Calculated properties

BaZr(BO3)2 (space group R-3) by r²SCAN => mean Bader charge (Ba) 1.69 e, mean Bader charge (Zr) 2.76 e, mean Bader charge (B) 2.42 e, mean Bader charge (O) -1.55 e
SbSeV (space group C2/m, no. 12) by r²SCAN+rVV10 => largest spin moment within a sphere 1.48 μB